Simulation summary

[rev-vdW-DF2] Y2Ge2O5 (P-3m1): effective mass of electrons = 0.42 m0
[optB88-vdW] ZrO₂ (Ccce, #68), fixed TiO₂ cell: effective mass of electrons = 1.10 m0